{"compound": "cubic SrSn3Se4 (strontium tin selenide)", "space_group": "#221", "method": "PBEsol", "mass density [g cm⁻³]": 5.799, "mean NN distance [Å]": 3.007, "unit-cell edge length a [Å]": 6.014, "mean nearest-neighbour (NN) distance of tin for a coordination number of 6 [Å]": 3.007, "mean nearest-neighbour (NN) distance of strontium for a coordination number of 6 [Å]": 3.007}
{"compound": "monoclinic AlGaTe3 (aluminum gallium telluride)", "space_group": "#9", "method": "TPSSh", "remark": "doubtful: it includes the strain energy of another functional's geometry", "ΔE_mix vs. Imm2 Al2Te3 and Imm2 Ga2Te3 [meV atom⁻¹]": 0.348}